Crystal  Space group  Method  Result
LiTl2U2S6  C2/m  r2SCAN+rVV10  U–S nearest-neighbor distance 2.65 Å; Li–S nearest-neighbor distance 2.69 Å; Tl–S nearest-neighbor distance 3.17 Å
Y6P5S  C2/m  r2SCAN  Y–P nearest-neighbor distance 2.79 Å; Y–S nearest-neighbor distance 2.86 Å
SrMgIn2  Cmcm  r2SCAN  shortest In–In bond length 2.94 Å; Mg–In nearest-neighbor distance 3.07 Å; Sr–In nearest-neighbor distance 3.42 Å
Sr2Pt4InGa3  P-4m2  r2SCAN  Pt–Ga nearest-neighbor distance 2.50 Å; Pt–In nearest-neighbor distance 2.67 Å; Sr–Pt nearest-neighbor distance 3.33 Å
Y11Mg9Ni4  Cmmm  r2SCAN  Y–Ni nearest-neighbor distance 2.75 Å; Mg–Ni nearest-neighbor distance 3.05 Å; Y–Mg nearest-neighbor distance 3.17 Å
La12Mn3Al4Se28  P1  r2SCAN+rVV10  Al–Se nearest-neighbor distance 2.34 Å; Mn–Se nearest-neighbor distance 2.51 Å; La–Se nearest-neighbor distance 2.96 Å
GdCuW2O8  P-1  r2SCAN  W–O nearest-neighbor distance 1.75 Å; Cu–O nearest-neighbor distance 1.94 Å; Gd–O nearest-neighbor distance 2.29 Å
La4CoPt  C2/c  r2SCAN  La–Co nearest-neighbor distance 2.58 Å; La–Pt nearest-neighbor distance 3.05 Å
Y6ScIn2  C2/m  r2SCAN  Sc–In nearest-neighbor distance 3.00 Å; Y–In nearest-neighbor distance 3.26 Å
ScAu2Sn  Cmcm  r2SCAN  shortest Au–Au bond length 2.81 Å; Au–Sn nearest-neighbor distance 2.83 Å; Sc–Au nearest-neighbor distance 2.92 Å
Mg2Pd4BiSb  R-3m  r2SCAN  Pd–Sb nearest-neighbor distance 2.73 Å; Mg–Pd nearest-neighbor distance 2.77 Å; Pd–Bi nearest-neighbor distance 2.89 Å
BaAg2PuCl8  P-1  r2SCAN+rVV10  Ag–Cl nearest-neighbor distance 2.49 Å; Pu–Cl nearest-neighbor distance 2.59 Å; Ba–Cl nearest-neighbor distance 3.06 Å
ScNi4Pt  F-43m  r2SCAN  shortest Ni–Ni bond length 2.35 Å; Ni–Pt nearest-neighbor distance 2.78 Å; Sc–Ni nearest-neighbor distance 2.78 Å
cubic Cu3B7O13I boracite  -  r2SCAN  B–O nearest-neighbor distance 1.43 Å; Cu–O nearest-neighbor distance 2.02 Å; Cu–I nearest-neighbor distance 3.00 Å
Pr3Au3Bi4  I-43d  r2SCAN+rVV10  Au–Bi nearest-neighbor distance 2.89 Å; Pr–Au nearest-neighbor distance 3.14 Å
La2Pd9Sn4  P-3m1  r2SCAN  Pd–Sn nearest-neighbor distance 2.64 Å; shortest Pd–Pd bond length 2.73 Å; La–Pd nearest-neighbor distance 3.03 Å
Sr3Pt2Sb3  Cmcm  r2SCAN+rVV10  Pt–Sb nearest-neighbor distance 2.68 Å; Sr–Pt nearest-neighbor distance 3.26 Å; Sr–Sb nearest-neighbor distance 3.27 Å
Cr2Pd9Sn  P4/mmm  r2SCAN  Cr–Pd nearest-neighbor distance 2.73 Å; shortest Pd–Pd bond length 2.75 Å; Pd–Sn nearest-neighbor distance 2.79 Å
Hf2Co3Pt3  Pmmm  r2SCAN  Hf–Co nearest-neighbor distance 2.68 Å; Co–Pt nearest-neighbor distance 2.70 Å
BaFe3As3  P21/m  r2SCAN  Fe–As nearest-neighbor distance 2.34 Å; shortest Fe–Fe bond length 2.47 Å; Ba–As nearest-neighbor distance 3.38 Å
Li3Ca2PaSe6  C2/m  r2SCAN  Li–Se nearest-neighbor distance 2.75 Å; Pa–Se nearest-neighbor distance 2.78 Å; Ca–Se nearest-neighbor distance 2.92 Å
Pt2AgZn2  P4/mbm  r2SCAN  Pt–Zn nearest-neighbor distance 2.55 Å; shortest Ag–Ag bond length 2.83 Å
Ba2SnGe2  Cmmm  r2SCAN  shortest Ge–Ge bond length 2.54 Å; Sn–Ge nearest-neighbor distance 3.08 Å; Ba–Ge nearest-neighbor distance 3.45 Å
CaLa5Bi6  C2/m  r2SCAN+rVV10  Ca–Bi nearest-neighbor distance 3.30 Å; La–Bi nearest-neighbor distance 3.30 Å
NaTiVTe4  P1  r2SCAN+rVV10  Ti–Te nearest-neighbor distance 2.67 Å; V–Te nearest-neighbor distance 2.71 Å; Na–Te nearest-neighbor distance 3.11 Å
Fr2CuCrS4  Fddd  r2SCAN+rVV10  Cr–S nearest-neighbor distance 2.15 Å; Cu–S nearest-neighbor distance 2.27 Å; Fr–S nearest-neighbor distance 3.52 Å
Ca2Ni3Si2  C2/m  r2SCAN  Ni–Si nearest-neighbor distance 2.25 Å; Ca–Ni nearest-neighbor distance 2.94 Å
La5Al2Te2  Cmce  r2SCAN+rVV10  shortest Al–Al bond length 2.72 Å; La–Al nearest-neighbor distance 3.26 Å; La–Te nearest-neighbor distance 3.32 Å
NdRhGe  Pnma  r2SCAN  Rh–Ge nearest-neighbor distance 2.52 Å; Nd–Rh nearest-neighbor distance 3.02 Å
Co2Pt  Cm  r2SCAN  shortest Co–Co bond length 2.52 Å; Co–Pt nearest-neighbor distance 2.54 Å
Mg8Pt  I4/mmm  r2SCAN  Mg–Pt nearest-neighbor distance 2.83 Å; shortest Mg–Mg bond length 2.97 Å
MgGa2Al3  C2/m  r2SCAN  Ga–Al nearest-neighbor distance 2.66 Å; Mg–Ga nearest-neighbor distance 2.87 Å